DFT results

rhombohedral Ag3SbSe3 [R-3] by HISS+SOC -> computed largest eigenvalue gap in the neighborhood of the Fermi level 1.357 eV, computed gap between the highest occupied and lowest unoccupied levels 1.357 eV
VNi2Ga [I4/mmm], Nb substituting for V, 1 in 8 by HSE06 (remark: doubtful) -> substitution energy -0.2 eV
triclinic In4Ga3As2Sb5 [P1], neutral As vacancy defect (next to 4 Ga and 2 In), 28-atom cell, μ_i = μ_i(pure element) by PET-OMAD-S (machine-learned potential) -> E_form 0.7 eV
tetragonal Ir3Ni4 [I4/mmm], neutral Ir vacancy defect (next to 8 Ir and 4 Ni), 35-atom supercell by PBEsol -> mean radial shift ⟨Δr⟩ of the defect's first neighbours (negative if inward) -0.048 Å, largest displacement of a host atom 0.079 Å
hexagonal aluminium diboride [P6/mmm], Ga substitutional on B, site fraction 1/48 by HSE06 -> electronic density of states near the Fermi level (within about 0.4 eV) 0.111 states/eV per atom
hexagonal Ba2PdCuP2 [P-6m2], neutral O in an interstitial position, 24-atom cell, μ_i = μ_i(pure element) by N12 (remark: doubtful: it includes the strain energy of another functional's geometry) -> E_form -3.0 eV
orthorhombic CdSnPSb [I2_12_12_1], Fe substitutional on Sn, site fraction 1/8 by rMS-RPBEl (remark: doubtful: it includes the strain energy of another functional's geometry) -> substitution energy 1.2 eV
tetragonal CrCuAl [P4/nmm] by PBEsol+DMFT -> maximum PM-phase persistent d-shell moment 0.212 Bohr magnetons, largest unscreened (instantaneous) d-shell local moment 1.944 Bohr magnetons, effective mass enhancement 1.223